Simulation summary

| formula | space group | system | experiment | method | result |
|---|---|---|---|---|---|
| Lu3ScC2F4 | Cm | - | - | PET-MAD-S 1.6 (machine-learned potential) | formation enthalpy -2.68 eV/atom |
| InB3N3P | R3m | - | - | r²SCAN | formation enthalpy -0.20 eV/atom |
| Cu2GeTe3 | Imm2 | +2% biaxial strain parallel to (010) | - | r²SCAN+SOC | calculated E_gap 0.00 eV |
| NaLiCdO2 | P3m1 | +3% biaxial strain parallel to (11-20) | - | r²SCAN+D4 | lowest optical phonon frequency at Γ (imaginary shown as negative) 115.2 1/cm; orientationally averaged electronic relative permittivity εr,∞ 3.900; long-wavelength index of refraction (isotropic average) 1.975 |
| hawleyite (CdS) | - | - | band gap = 2.42 eV (sphalerite, 298 K) | r²SCAN+rVV10 | calculated minimum direct band gap 1.499 eV |
| In2Te | R-3m | - | - | MACE-MPA-0 (machine-learned potential) | lowest optical phonon frequency at Γ (imaginary shown as negative) 37.92 1/cm |
| TaZrV2N4 | Pmm2 | - | - | PBEsol | lowest optical phonon frequency at Γ (imaginary shown as negative) 173.4 1/cm; electron-phonon coupling constant λ 0.281; electronic mean free path ℓ at 300 K 4.504 nm |
| ordered MgS0.25Te0.75 | Pmm2 | - | - | r²SCAN | orientationally averaged electronic relative permittivity εr,∞ 4.774; long-wavelength index of refraction (isotropic average) 2.185 |